Within PBEsol on r²SCAN geometries, the recoil ejection of Ge from the surface of bare (100) face of Ge with tilted dimers in p(2×2) periodicity (kick 50° from the outward normal at a random open azimuth to the Ge atom, which has 3 Ge-Ge bonds to the surface and is outermost, 1.28 nm² cell at 0 K) (remark: the same calculation in r2SCAN missed its lab check on differences between elements' cohesive energies) is found to have a neutral Ge removal energy at frozen geometry of 5.23 eV.